DFT results

r²SCAN+rVV10//rev-vdW-DF2 gives the reaction 3 RhSi(s) + SiH4(g) → Rh3Si4(s) + 2 H2(g) (remark: not checked against measurements) an electronic reaction energy of -0.26 eV, a reaction free energy with each gas at 1 bar (200 °C) of -0.77 eV, a reaction free energy with each gas at 1 bar (300 °C) of -0.87 eV and a reaction free energy with each gas at 1 bar (400 °C) of -0.97 eV. r²SCAN+rVV10//rev-vdW-DF2 predicts that the reaction 1/2 [CoCl2]2(g) + 3/2 Si2H6(g) → CoSi2(s) + SiCl2(g) + 9/2 H2(g) (remark: this method missed its lab check, putting depositions too far uphill) has an electronic reaction energy of -1.92 eV, a reaction free energy with each gas at 1 bar (200 °C) of -3.73 eV, a reaction free energy with each gas at 1 bar (300 °C) of -4.07 eV and a reaction free energy with each gas at 1 bar (400 °C) of -4.40 eV.